Computed values

a free-standing (101) film of 6 cation layers cut from tetragonal (P42/nmc) Hf0.5Zr0.5O2 (indexed on a 3.6 × 3.6 × 5.2 Å cell, Hf and Zr in alternate planes, with 2 H2O taken up on each face, doped with 2 Y for Hf and 1 O vacancy per 45 Å² cell, dopants in the second cation layer at the face with the higher vacuum level before doping) was studied in PBEsol on r²SCAN+rVV10 geometries (remark: the same calculation in r2SCAN+rVV10 missed its lab check), where its dopant segregation energy E_seg referenced to the film's middle layers (negative when segregation is favoured) equals -0.067 eV per Y.
a free-standing (010) slab of polar orthorhombic (Pca21) ZrO2 with 6 cation layers (polar axis: c, supercell: 2×1 (54 Å²), surfaces: bare, defects per supercell: 2 Y_Zr + 1 V_O, dopant position: outermost cation layer) was studied in one-shot HSE06 on r²SCAN+rVV10 orbitals and geometries (remark: the same calculation in r2SCAN+rVV10 missed its lab check; the doped film is only metastable with the dopants in the middle; includes a rearrangement of a face with the dopants in the middle), where its dopant segregation energy E_seg referenced to the film's middle layers (negative when segregation is favoured) equals 0.252 eV per Y.